Computed values

At the r²SCAN level, an O atom (bonded to 4 Zn; 3.93 Å from the defect) at interstitial H (charge -1; as a hydroxyl; nearest metals Zn at 2.4 Å, Zn at 2.6 Å, Zn at 2.7 Å, Zn at 2.9 Å and Zn at 3.0 Å) in amorphous In-Zn oxide (In:Zn = 1:5) (remark: such values missed their lab check; a learned potential made the glass; it may ionize in a larger cell; metals trap two of the electrons, and in HSE06 such forms are almost never as stable as charge +1) shows an oxygen-17 quadrupolar coupling C_Q of -1.88 MHz and a quadrupolar asymmetry parameter η_Q of 0.41.
According to LAK on r2SCAN geometries, an O atom (bonded to 3 In and 1 Zn; to 2 In and 2 Zn without the defect; 1.91 Å from the defect) at an O vacancy holding two H (charge 0; as two H on metals; the missing O was bonded to 1 In and 3 Zn; nearest metals Zn at 1.8 Å, In at 1.8 Å, Zn at 2.2 Å, Zn at 2.7 Å and In at 3.2 Å) in amorphous ternary oxide containing indium and zinc in a mole ratio of 1 to 2 (remark: such values missed their lab check; a learned potential made the glass; the sign means little, as η is near 1) has an oxygen-17 quadrupolar coupling C_Q of -2.31 MHz.
According to HSE06 on r2SCAN geometries, the nearest metal to an H on metal at interstitial H (charge -1) in amorphous In2O3 (remark: such values missed their lab check, which had only other elements; a learned potential made the glass; some sites aren't minima in HSE06; some sites include a lasting rearrangement of the glass; most sites probably have a lower form) has a ¹¹⁵In NQCC magnitude abs(C_Q), averaged over the 3 sites where it is bonded to 6 O and 1 H of 197 MHz.
According to r2SCAN on r2SCAN+rVV10 geometries, a surface Co atom (bonded to 9 Co, and to Zn of the adsorbate; level with the adsorbate-free surface's top heavy atom; one of 3 alike) beside the adsorbed product of the step ZnEt* → Zn* + Et* (earlier: ZnEt2 dissociates at its bond to Et) on clean Co(0001) surface (coverage 1.19 per nm²) (remark: the product may have lower forms) has a Bader charge on Co in the ground state of -0.09 e, an atoms-in-molecules (AIM) charge on Co with the core vacancy present and its charge counted of -0.17 e, a local spin magnetic moment on Co in the ground state of 1.77 Bohr magnetons and a local spin moment of Co in the presence of the core hole of 0.45 Bohr magnetons.
At the RPBE//rev-vdW-DF2 level, AlH(CH3)2* dissociation to Al(CH3)2* and H* on the Al/Ir-terminated IrAl(110) surface at a preadsorbed CH2CHCH2 coverage of 2.9 nm⁻² (1.02 nm² cell) (remark: an earlier saddle may be higher) shows a barrier height from the adsorbed reactant to the transition state of 1.35 eV, an activation energy of the reverse reaction from the separately adsorbed products of 1.42 eV and an E_TS relative to the gas-phase reactant of -0.34 eV.
According to DD-PBE0 on HSE06 geometries, a substitutional Sc impurity in diamond (carbon) (charge 0, spin 1/2, about Cs symmetry, nucleus: C with 4 C at 1.52 to 1.54 Å, 3.63 Å from the atom with the most spin, mean of 2 alike) has a ¹³C isotropic hyperfine parameter a_iso of 7.11 MHz, a dipolar part of the ¹³C hyperfine interaction, (A∥ − A_iso)/2 of 1.18 MHz and a N↑ − N↓ in the atom's Voronoi cell of 0.008 electrons.
At the r2SCAN+rVV10 level, one Xe atom in silicon (amorphous, hydrogenated, 10 at.% H, cell formula H12Si108) (at one cell's bottleneck, in a ring of 15 Si atoms, centred 1.26 Å from the nearest atom of the undisturbed glass, closest contact Xe to H 2.64 Å, at the transition state) (remark: a learned potential made the glass) shows a Bader charge on Xe of 0.00 e, a maximum atomic displacement of the glass of 2.07 Å and an E_strain (glass) of 3.34 eV.
At the ωB97M-V/C-PCM//B3LYP-D4 level, oxidation of Si(SiH3)(OH)2-H at its Si-H bond by H2O2 with F⁻ ions in aqueous solution (cluster model of Si) (3 further explicit waters, etchant at 1 mol/L, its parts already together, multistep oxidation) (remark: this method missed its lab check; the change with temperature is unreliable; probably too high, as this functional overestimates saddles with a long O-O bond) shows a common logarithm of the transition-state theory (TST) rate per bond per second with 1 molar pre-associated etchant at 80 °C of -3.2.
At the r²SCAN level, an O atom (bonded to 2 In and 2 Zn; 3.17 Å from the defect) at an O vacancy with one H 3.5 Å away (charge -1; as H on metal; the missing O was bonded to 1 In and 3 Zn; the metals nearest to the vacant site are Zn at 1.5 Å, Zn at 2.0 Å, Zn at 2.1 Å, In at 2.1 Å and In at 3.5 Å) in amorphous ternary oxide containing indium and zinc in a mole ratio of 1 to 3 (remark: not checked against measurements; a learned potential made the glass; it may ionize in a larger cell; metals trap two of the electrons, and in HSE06 such forms are almost never as stable as charge +1; without the cell's charged background, about 0.2 eV higher per unit of positive charge; with the core hole its sign may differ) shows an initial-state chemical shift of the O 1s binding energy from its mean in the defect-free film of 0.13 eV and an initial-state O 1s core-level binding energy shift relative to the same atom in the defect-free structure of 0.15 eV.
According to r²SCAN, hexagonal V2AlC (vanadium aluminum carbide) (P6_3/mmc) (MAX-phase structure, in shear on (0001) along [1-100], other stresses relaxed) has a separation of the vanadium–aluminum neighbours most extended by the load when sheared to 0% strain of 2.723 Å, a separation of the vanadium–aluminum neighbours most extended by the load when sheared to 1.4% strain of 2.747 Å, a separation of the vanadium–aluminum neighbours most extended by the load when sheared to 3.5% strain of 2.789 Å, a separation of the vanadium–aluminum neighbours most extended by the load when sheared to 7% strain of 2.875 Å, a separation of the vanadium–aluminum neighbours most extended by the load when sheared to 8.8% strain of 2.935 Å and a separation of the vanadium–aluminum neighbours most extended by the load when sheared to 10.5% strain of 3.002 Å.
At the ωB97M-V/C-PCM//B3LYP-D4 level, the aqueous reaction CH3C(O)OOH + SiF(OH)2(CH2SiH3) → CH3COOH + SiF(OH)2(OCH2SiH3) (undissociated molecules at 1 mol/L in pure water, no explicit solvent) (remark: checked against only a few measurements) shows a reaction Gibbs energy Δ_rG at 25 °C of -302.1 kJ/mol.
At the BEEF-vdW on rev-vdW-DF2 geometries level, an ordered monolayer of the phosphonic acid C6H7O3P (R-PO(OH)2 → RPO3H* + ½ H2, R = phenyl) on clean TiC(100) (3.06 molecules per nm², 2 per cell) (remark: this kind of calculation missed its lab check; such changes were mostly too negative) shows a Φ_coated − Φ_uncoated of -0.25 eV.